Computed values

| Crystal | Symmetry | Theory | Remark | Formation energy [eV/atom] |
|---|---|---|---|---|
| Br$_{3}$Cd | C2, monoclinic | MS-PBEl | - | -0.67 |
| Cd$_{3}$S$_{4}$Sr | P4/mmm, tetragonal | DFT (PBEsol) | - | -0.90 |
| AgIn$_{2}$Ni$_{2}$Pd | Cmmm, orthorhombic | DFT (PBEsol) | - | -0.05 |
| Ti5Nb3 | P4/mmm | PET-OMAD-S (machine-learned potential) | - | 0.06 |
| Se$_{2}$SnTe$_{2}$W | P3m1, trigonal | MS-PBEl | doubtful: it includes the strain energy of another functional's geometry | -0.06 |
| Rh$_{4}$Ti | I4/m, tetragonal | HSE06 hybrid DFT | doubtful: it includes the strain energy of another functional's geometry | -0.55 |
| As$_{6}$Hf$_{4}$PbSn | I-42m, tetragonal | DFT (PBEsol) | - | -0.56 |
| LiRhTe2 | R-3m | HSE06 hybrid DFT | - | -0.73 |
| S$_{4}$Se$_{2}$SnTa$_{2}$ | C2/m, monoclinic | rVV10 | - | -0.78 |
| Ag$_{2}$CdGeTe$_{4}$ | I-4, tetragonal | SCAN | doubtful: it includes the strain energy of another functional's geometry | -0.17 |
| BiHf$_{2}$Ir$_{2}$Sb | P-4m2, tetragonal | HSE06 hybrid DFT | - | -0.98 |
| Al$_{4}$AsPSb$_{2}$ | I-4, tetragonal | DFT (PBEsol) | - | -0.29 |
| AuHg$_{4}$Zr | P6/mmm, hexagonal | OFR2 | - | -0.01 |
| cubic antiperovskite Ba$_{3}$OSn | - | r2SCAN meta-GGA | - | -1.64 |
| Br$_{2}$Pb$_{3}$S$_{2}$ | C2/m, monoclinic | DFT (PBEsol) | - | -0.75 |
| BeCdHg$_{3}$Te$_{5}$ | P1, triclinic | DFT (PBEsol) | - | -0.22 |